We ran r2SCAN on CsInBr3 [Imm2] (-1.5% biaxial strain in the (001) plane) and found that its a-axis lattice constant is 9.187 Å, its b-axis lattice constant is 14.56 Å, its unit cell dimension c is 6.571 Å, its theoretical density is 3.682 g/cm^3, its mean nearest-neighbour (NN) spacing is 2.792 Å and its smallest first-neighbour distance of cesium is 3.622 Å.
When Ga2Y3N5 [R3m] is calculated with r2SCAN+D3(BJ)-ATM, the mean electronic dielectric constant ε∞ is 6.701 and the long-wavelength refractive index n∞ averaged over polarisation directions is 2.589.
When Cs2KZrOH5 [I4mm] (+1% uniaxial strain along [100], other dimensions held) is calculated with r2SCAN, the total (electronic + ionic) dielectric constant is 9.8.
We ran LDA on SnGe2Si5 [Pmm2] and found that its computed band gap is 0.19 eV.
We ran MACE-MPA-0 (machine-learned potential) on Hf3MnO [Pm-3m] and found that its bulk modulus is 139 GPa.
When BaSrHf2O6 [Imm2] is calculated with HSE06, the formation energy per atom is -3.45 eV atom⁻¹.
When cesium hydride [P6_3/mmc] is calculated with AM05 (remark: without LO-TO splitting), the highest phonon wavenumber at q = 0 (without LO–TO splitting) is 691 cm^-1.
When BaCuAuF6 [C2] is calculated with HSE03 (remark: without LO-TO splitting), the highest phonon wavenumber at q = 0 (without LO–TO splitting) is 554 cm^-1.
We ran PBEsol on Mg4ZnS5 [I4/m] (remark: doubtful) and found that its harmonic mean of the directional hole effective masses is 0.714 m₀.
We ran HSE12 on HfAuAl [P6_3/mmc] and found that its N(E) within ~0.2 eV of EF is 0.324 states/eV per atom, its VRH shear modulus G is 80.20 GPa, its E_Hill is 203.2 GPa, its C11 is 271.8 GPa, its C12 is 94.53 GPa and its C13 is 103.1 GPa.
When AgMgBi [C2/m] is calculated with MS-PBEl, the N(E) within ~0.2 eV of EF is 0.170 states/eV per atom.
We ran HSE06 on TiZrNb2Si2 [I4mm] (remark: without LO-TO splitting) and found that its highest phonon wavenumber at q = 0 (without LO–TO splitting) is 399 cm^-1.
We ran HSE06 on BaPtZn [P6_3/mmc] and found that its formation energy per atom is -0.72 eV atom⁻¹.
We ran N12 on LiCd2InSe4 [I-42m] and found that its Debye temperature derived from elastic moduli is 194.7 K.
When Co5Ni [P4/mmm] is calculated with r2SCAN-L (remark: doubtful: it includes the strain energy of another functional's geometry), the formation energy per atom is 0.01 eV atom⁻¹.
We ran mBEEF on La2InGe [Amm2] and found that its N(E) within ~0.2 eV of EF is 0.953 states/eV per atom and its avg. Fermi velocity vF is 2.371 10⁵ m/s.
When Cd2Zn3S2Se3 [Imm2] (+1.5% (001) biaxial strain) is calculated with PBEsol (remark: without LO-TO splitting), the highest phonon wavenumber at q = 0 (without LO–TO splitting) is 289 cm^-1.
We ran PBEsol on AgHg2GaSe4 [I-42m] and found that its lowest optical-branch frequency at the BZ center (negative for an imaginary mode) is 22.35 cm^-1.
We ran MACE-MPA-0 (machine-learned potential) on Y3LuO6 [P3m1] and found that its C44 is 81.55 GPa, its isotropic Poisson ratio (VRH) is 0.359, its longitudinal sound speed in the polycrystalline material is 5.678 km s⁻¹, its shear sound speed (polycrystalline) is 2.663 km s⁻¹ and its Debye temperature derived from elastic moduli is 374.3 K.
When Zn2Cu [P4/nmm] is calculated with PET-OMat-S (machine-learned potential), the lowest optical-branch frequency at the BZ center (negative for an imaginary mode) is 65.30 cm^-1.
We ran r2SCAN on Sr2Ru4GaGeAs2 [Amm2] and found that its V/N is 19.3 A^3/atom.
We ran PBEsol on 27R-silicon carbide [R3m] (uniaxial strain ε = -1.5% along [1-100]) and found that its strain energy is 3.422 meV per atom and its uniaxial stress (tension positive) is -7.084 GPa.
We ran HSE06 on NaBaBiWO6 [F-43m] and found that its formation energy per atom is -2.05 eV atom⁻¹.
We ran HSE06 on CsInH4 [F-43m] and found that its computed lowest direct band-gap energy E_dir is 5.448 eV, its harmonic mean of the directional hole effective masses is 1.263 m₀, its VRH shear modulus G is 3.95 GPa, its E_Hill is 9.86 GPa, its C11 is 14.19 GPa and its C12 is 2.71 GPa.